Calculated properties

## free-standing (011)-oriented film of polar orthorhombic HfO₂ (Pmn21, 5 cation layers thick), indexed on a 3.4 × 5.1 × 3.8 Å cell, with 4 H2O taken up on each face per 43 Å² cell, faces named by its polarization as cut
one-shot HSE06 on r2SCAN+rVV10 orbitals and geometries results
remark: not checked against measurements; the film left that phase as it relaxed, and what it became depends on the search; some molecules are loosely bound and turn easily; sensitive to the arrangement of H; the k-mesh can miss a band edge
ionization potential E_vac − E_VBM at the positively polarized surface: 7.03 eV
ionization energy of the negative polar surface: 6.13 eV
electron affinity of the positive polar surface: 1.54 eV
electron affinity of the negative polar surface: 0.64 eV
calculated band gap (counting any surface states): 5.49 eV